Simulation summary

When a cadmium dopant on an indium site (site 1 of 5) in rhombohedral Au4In5Sn3 (space group R3m) (20% Cd substitution) is calculated with DFT-r2SCAN, the a is 4.652 angstrom, the cell length c is 46.07 angstrom, the average distance from the dopant site to its 4 nearest neighbors is 2.877 angstrom and the per-atom volume change ΔV/V0 is -1.004 %.
We ran DFT (LDA) on Pt substituting for Ge in Hf4Co7Ge6 (space group Im-3m) (1 in 12) (remark: doubtful: it includes the strain energy of another functional's geometry) and found that its substitution energy E_sub is 0.82 eV.
We ran SCAN+rVV10 on the neutral hydrogen interstitial in tetragonal Pt4PdCu4 (space group I4/mmm) (relative to the pure elements, supercell of 27 atoms) (remark: doubtful: it includes the strain energy of another functional's geometry) and found that its formation enthalpy is 0.21 eV.
When monoclinic Ca2LaTaO6 (space group C2/m) is calculated with DFT-PBEsol, the ΔEf is -3.14 eV per atom.